First-principles data

When WCo5 (P-62m) is calculated with SevenNet-0 (machine-learned potential), the formation energy is -0.12 eV atom⁻¹.
When Mg3Cd3S4Se2 (P4mm) is calculated with r2SCAN, the atomic volume is 20.0 Å^3/atom.
When orthorhombic BaS<sub>3</sub> (barium trisulfide) (Aea2, No. 41) is calculated with PBEsol (remark: without LO-TO splitting), the highest Γ-point phonon frequency is 470 cm-1.
When Cd4SeTe3 (P-4m2) is calculated with r2SCAN, the formation energy is -0.61 eV atom⁻¹.
When Cd1 O2 Sr1 (Pnma) is calculated with LDA (remark: doubtful: it includes the strain energy of another functional's geometry), the formation energy is -2.17 eV atom⁻¹.
We ran PBEsol on orthorhombic BaCaBi<sub>2</sub>O<sub>4</sub>I<sub>2</sub> (Amm2, No. 38) ((001) biaxial strain, ε = +2%) and found that its static ε<sub>r</sub> is 17.6.
When orthorhombic TiMoCSi (Pmm2, No. 25) is calculated with PBEsol, the minimum optical phonon frequency ω<sub>min</sub> at the Γ point (imaginary modes negative) is 50.91 cm-1.
When tetragonal Ba<sub>4</sub>AuGa (P4/mmm, No. 123) is calculated with HSE06, the bulk elastic modulus is 15 GPa.